Calculated properties

β-Ga2O3, Fe on the Ga site complexed with F on the O site (Fe_Ga–F_O), charge +1, spin 5/2, on the O site with 3 Ga at a mean 1.91 Å and the Ga site with 6 O at a mean 2.00 Å, about C1 symmetry, nucleus: O with 3 Ga at 1.87 to 2.14 Å and 1 Fe at 2.02 Å, 2.02 Å from the atom with the most spin
functional: DD-PBE0 on HSE06 geometries
isotropic hyperfine parameter a for ¹⁷O: -10.2 MHz
axial component of the ¹⁷O hyperfine tensor, (A∥ − A_iso)/2: -2.83 MHz
¹⁷O quadrupole coupling constant: -2.54 MHz
net spin within the atom's Voronoi cell: 0.094 electrons

sapphire (Al2O3), Ir on the Al site (Ir_Al), charge -2, spin 1, about C3 symmetry, nucleus: O with 4 Al at 1.84 to 2.00 Å, 4.87 Å from the atom with the most spin, mean of 3 alike
functional: r²SCAN on HSE06 geometries
remark: this charge is never the stable one; in a test radical the isotropic part was over 25% off the all-electron value
isotropic hyperfine parameter a for ¹⁷O: -1.96 MHz
axial component of the ¹⁷O hyperfine tensor, (A∥ − A_iso)/2: -0.36 MHz

monoclinic HfO2 [P2_1/c], Li interstitial complexed with Si on the Hf site (Li_i–Si_Hf), charge 0, spin 1/2, about C1 symmetry, nucleus: O with 1 Li at 1.90 Å and 3 Hf at 2.12 to 2.21 Å, 2.73 Å from the atom with the most spin
functional: PBEsol on HSE06 geometries
remark: this charge is never the stable one
isotropic hyperfine parameter a for ¹⁷O: -17.2 MHz
axial component of the ¹⁷O hyperfine tensor, (A∥ − A_iso)/2: -4.21 MHz
¹⁷O quadrupole coupling constant: 0.84 MHz
net spin within the atom's Voronoi cell: 0.034 electrons

ordered Hf0.5Zr0.5O2 [Pc], Y on the Zr site complexed with N on the O site (Y_Zr–N_O), polar orthorhombic phase, Hf and Zr in alternate (001) planes, charge +3, spin 1/2, on the O site with 1 Hf and 2 Zr at a mean 2.11 Å, about C1 symmetry, nucleus: O with 1 N at 1.33 Å, 2 Hf at 2.24 to 2.25 Å and 1 Zr at 2.69 Å, 1.33 Å from the atom with the most spin
functional: HSE
isotropic hyperfine parameter a for ¹⁷O: -23.3 MHz
axial component of the ¹⁷O hyperfine tensor, (A∥ − A_iso)/2: -39.4 MHz
¹⁷O quadrupole coupling constant: -11.6 MHz
EFG asymmetry parameter η: 0.55
net spin within the atom's Voronoi cell: 0.212 electrons
local s-channel spin population (PAW-sphere projection): 0.004 electrons

periclase (MgO), Na on the Mg site complexed with Li on the Mg site (Na_Mg–Li_Mg), charge 0, spin 1, about C2v symmetry, nucleus: O with 5 Mg at 2.07 to 2.13 Å and 1 Li at 2.11 Å, 3.02 Å from the atom with the most spin, mean of 2 alike
functional: HSE
remark: HSE06, which gave the structure, may spread the hole too far
isotropic hyperfine parameter a for ¹⁷O: -4.91 MHz
axial component of the ¹⁷O hyperfine tensor, (A∥ − A_iso)/2: -5.80 MHz
¹⁷O quadrupole coupling constant: -1.39 MHz
EFG asymmetry parameter η: 0.27
net spin within the atom's Voronoi cell: 0.083 electrons
local s-channel spin population (PAW-sphere projection): 0.002 electrons

quartz (SiO2) [P3_221], native O interstitial complexed with Zr on the Si site (O_i–Zr_Si), charge +1, spin 1/2, about C1 symmetry, nucleus: O with 1 O at 1.31 Å and 1 Zr at 2.32 Å, part of the defect and with the most spin
functional: HSE
isotropic hyperfine parameter a for ¹⁷O: -48.7 MHz
axial component of the ¹⁷O hyperfine tensor, (A∥ − A_iso)/2: -111 MHz
¹⁷O quadrupole coupling constant: 17.0 MHz
EFG asymmetry parameter η: 0.67
net spin within the atom's Voronoi cell: 0.644 electrons
local s-channel spin population (PAW-sphere projection): 0.010 electrons

hafnon (HfSiO4), H interstitial complexed with Ti on the Hf site (H_i–Ti_Hf), charge 0, spin 1/2, about C1 symmetry, nucleus: O with 1 H at 0.98 Å, 1 Si at 1.69 Å, 1 Ti at 2.28 Å and 1 Hf at 2.44 Å, 2.28 Å from the atom with the most spin
functional: r²SCAN on HSE06 geometries
remark: in a test radical the isotropic part was over 25% off the all-electron value
isotropic hyperfine parameter a for ¹⁷O: 1.27 MHz
axial component of the ¹⁷O hyperfine tensor, (A∥ − A_iso)/2: -0.60 MHz

cubic Y2O3 [Ia-3], Ni on Y's site, charge -2, spin 1/2, on the Y site with 6 O at a mean 2.28 Å, about C1 symmetry, nucleus: O with 1 Ni at 2.01 Å and 3 Y at 2.22 to 2.31 Å, 2.01 Å from the atom with the most spin
functional: HSE
isotropic hyperfine parameter a for ¹⁷O: -8.13 MHz
axial component of the ¹⁷O hyperfine tensor, (A∥ − A_iso)/2: -2.62 MHz
¹⁷O quadrupole coupling constant: -2.09 MHz
EFG asymmetry parameter η: 0.19
net spin within the atom's Voronoi cell: 0.004 electrons
local s-channel spin population (PAW-sphere projection): 0.001 electrons

baddeleyite (ZrO2), Mn on the Zr site (Mn_Zr), charge +2, spin 1/2, about C1 symmetry, nucleus: O with 1 Mn at 1.84 Å and 2 Zr at 2.11 to 2.19 Å, 1.84 Å from the atom with the most spin
functional: PBEsol on HSE06 geometries
remark: the ground state is unsure; may be spin-contaminated
isotropic hyperfine parameter a for ¹⁷O: -0.40 MHz
axial component of the ¹⁷O hyperfine tensor, (A∥ − A_iso)/2: 14.1 MHz
¹⁷O quadrupole coupling constant: -3.80 MHz
net spin within the atom's Voronoi cell: 0.099 electrons

zincite (ZnO), Ir on the Zn site (Ir_Zn), charge +2, spin 1/2, about Cs symmetry, nucleus: O with 1 Ir at 1.92 Å and 3 Zn at 2.03 to 2.11 Å, 1.92 Å from the atom with the most spin
functional: r²SCAN on HSE06 geometries
remark: sensitive to the k-mesh; in a test radical the isotropic part was over 25% off the all-electron value
isotropic hyperfine parameter a for ¹⁷O: -25.2 MHz
axial component of the ¹⁷O hyperfine tensor, (A∥ − A_iso)/2: -16.0 MHz

rutile GeO2 [P42/mnm], Cd on Ge's site, charge -1, spin 1/2, about D2h symmetry, nucleus: O with 2 Ge at 1.83 to 1.85 Å and 1 Cd at 2.07 Å, 2.07 Å from the atom with the most spin, mean of 4 alike
functional: r²SCAN on HSE06 geometries
remark: in a test radical the isotropic part was over 25% off the all-electron value
isotropic hyperfine parameter a for ¹⁷O: -44.3 MHz
axial component of the ¹⁷O hyperfine tensor, (A∥ − A_iso)/2: -28.5 MHz

orthorhombic Si2N2O [Cmc2_1], vanadium on the Si site, charge 0, spin 1/2, about C1 symmetry, nucleus: O with 1 Si at 1.62 Å and 1 V at 1.75 Å, 1.75 Å from the atom with the most spin
functional: HSE
isotropic hyperfine parameter a for ¹⁷O: 5.67 MHz
axial component of the ¹⁷O hyperfine tensor, (A∥ − A_iso)/2: -3.43 MHz
¹⁷O quadrupole coupling constant: -3.06 MHz
EFG asymmetry parameter η: 0.30
net spin within the atom's Voronoi cell: 0.007 electrons
local s-channel spin population (PAW-sphere projection): -0.001 electrons